{"compound": "the reaction SiH2I2* → SiHI2* + H* on Co/Si-terminated CoSi(100) precovered with 13.7 Si per nm²", "system": "1.17 nm² cell", "method": "rev-vdW-DF2", "remark": "this method missed its lab check on clean surfaces' barriers", "transition-state energy relative to the adsorbed reactant [eV]": 0.33, "reverse barrier height, Eb,rev, from products at infinite separation on the surface [eV]": 1.36, "Ea,app (from the gas-phase reactant) [eV]": -0.29}
{"compound": "the gas-phase dissociative electron attachment e⁻ + CoCp(CO)(py) → Co(CO)(py)⁻ + Cp", "system": "py: pyridine", "method": "B2GP-PLYP-D3(BJ)//ωB97X-D3(BJ)", "remark": "not checked against measurements; a ground state's spin is unsure; spin-contaminated", "thermochemical reaction threshold ΔE(0 K) [eV]": 1.91}
{"compound": "ScAl", "space_group": "Pm-3m", "system": "Ni migration by the vacancy mechanism, on Sc's site, paired with a vacancy of Sc", "method": "r2SCAN", "remark": "not checked against measurements; the whole cell distorts, so it may depend on the cell's size; an upper bound; activation energies built on it missed their lab check", "migration barrier in all three dimensions [eV]": 1.83, "highest saddle-point energy for solute jumps, relative to the most stable solute–vacancy pair [eV]": 1.58}
{"compound": "zircon-type ZrSiO4", "system": "Rh_Si", "method": "DD-RSH-CAM", "remark": "the carriers may be the host's own; a charge may not be stable; a further charge may be stable", "lowest stable defect charge state [e]": -5}